DFT results

When Se incorporated on the Te sublattice (5-fold site) in orthorhombic La4Te7 in No. 35 (1 of 21 replaced) is calculated with DFT-PBEsol, the substitution energy is -0.54 eV. When the (100) tetragonal CoAu8 surface in No. 139 (4.3 Å thick layer) is calculated with DFT-r2SCAN (remark: not the ground state; doubtful), the density of states N(E) averaged over approximately EF ± 0.2 eV is 0.393 states/eV per atom, the spin polarization around the Fermi energy is -16.28 % and the largest on-site spin moment is 2.415 μB. When tetragonal ZrTi4 in No. 87 is calculated with MS-B86bl (remark: doubtful: it includes the strain energy of another functional's geometry), the formation energy from the elements is 0.07 eV atom⁻¹. We ran DFT (LDA) on a neutral H interstitial in Ru in R-3m (36-atom cell, from the pure elements) (remark: doubtful: it includes the strain energy of another functional's geometry) and found that its energy of formation is -0.17 eV. We ran DFT-PBEsol on KInSbH in R3m (remark: doubtful) and found that its hole effective mass mh* harmonically averaged over directions is 0.197 m_e. We ran PET-OMat-S (machine-learned potential) on Cl incorporated on the P sublattice in orthorhombic MnFe4B2P in No. 69 (1 of 4 replaced) and found that its substitution energy is 3.91 eV. When trigonal GaAlNP in No. 156 is calculated with DFT-PBEsol, the elastic modulus C44 is 48.26 GPa, the νH is 0.298, the Vickers hardness HV from an empirical formula is 7.717 GPa, the aggregate compressional wave velocity VP is 6.830 km s⁻¹, the shear sound speed (polycrystalline) is 3.662 km s⁻¹ and the Debye temperature from elastic constants is 489.0 K. When monoclinic Ba2Sr3Ca4 in No. 12 is calculated with MACE-MPA-0 (machine-learned potential), the shear modulus (VRH average) is 5.64 GPa, the E_Hill is 14.79 GPa, the νH is 0.311, the aggregate compressional wave velocity VP is 2.854 km s⁻¹, the shear sound speed (polycrystalline) is 1.496 km s⁻¹ and the Debye temperature from elastic constants is 134.3 K.